Computed values

r²SCAN+rVV10 predicts that Cs2NaBiBr6 (P-3m1) has an atomic volume of 35.8 Å3/atom. optB86b-vdW predicts that CsHgSb (#129) has an atomic volume of 37.0 Å3/atom. r²SCAN predicts that SrHfN2 (#129) has an atomic volume of 16.7 Å3/atom. r²SCAN+rVV10 predicts that Ba(SeCN)2 (#15) has an atomic volume of 22.5 Å3/atom. r²SCAN+rVV10 predicts that PdSCl2 (#2) has an atomic volume of 22.2 Å3/atom. r²SCAN gives TlCrSe2 (#164) an atomic volume of 23.8 Å3/atom. r²SCAN+rVV10 gives TlTcO4 (thallium(I) pertechnetate) (#62) an atomic volume of 17.1 Å3/atom. r²SCAN predicts that K2Li2(SeO3)(SeO4) (Pc) has an atomic volume of 16.4 Å3/atom. r²SCAN predicts that NaCuSb (#216) has an atomic volume of 21.1 Å3/atom. GGA-PBEsol predicts that Ti2ZnC (#166) has an atomic volume of 13.2 Å3/atom. r²SCAN gives Cd3(BO3)As (P63/mmc) an atomic volume of 15.1 Å3/atom. r²SCAN predicts that KOCN (potassium isocyanate) (#38) has an atomic volume of 19.5 Å3/atom. r²SCAN predicts that ZrTiGeO6 (#149) has an atomic volume of 10.8 Å3/atom. r²SCAN predicts that Sn(TeO3)2 (#7) has an atomic volume of 16.0 Å3/atom. r²SCAN+rVV10 gives LiGeON (Pca21) an atomic volume of 10.8 Å3/atom. r²SCAN predicts that Sr2GaNbO6 (R-3) has an atomic volume of 12.3 Å3/atom.